Computed values

reconstructed a-SiO2 surface with F, one impact of a neutral 35 eV Ar atom, at the instant of maximum force on the projectile, normal incidence onto a 0 K slab, aimed 0.1 Å from the highest Si, flight line 0.89 Å from F (0.8 Å above the top) and 0.10 Å from Si (0.4 Å below the top) | r²SCAN (remark: not checked against measurements; one trajectory, not a mean; a learned potential made the glass) | potential energy change ΔE_pot from the resting slab and far-off projectile 9.09 eV
diffusion of the pair of substitutional Ti and a vacancy on Si sites in bulk fluorite NiSi2 | r²SCAN (remark: not checked against measurements) | activation energy for migration 1.37 eV